First-principles data

We ran GGA-PBEsol on an isolated Cu adatom at an Zn-alloyed B-type step edge on Cu(111) (Zn in alternate edge sites) (remark: the added element's arrangement is assumed) and found that its energy at the step's foot relative to the terrace is -0.663 eV.